Simulation summary

trigonal Sb3Te2S [P-3m1, trigonal] was studied in r2SCAN+rVV10, where its bulk modulus equals 31 GPa.